Calculated properties

HSE06 run on α-antimony(III) telluride, interstitial potassium finished: shortest K–Te separation, defect charge +1 = 3.16 Å